{"formula": "monoclinic GaAlCuS3Br", "sg": "Cm", "case": "shear strain of +4.5% between the [001] and [010] directions", "xc": "DFT-HSE06", "computed band gap [eV]": 2.45}